Simulation summary

the reaction CHCHCHCHCCHC* + O* → CCHCHCHCCHC* + OH* on Rh(111)
functional: rev-vdW-DF2
remark: this method missed its lab check
transition-state energy relative to the separately adsorbed reactants: 1.43 eV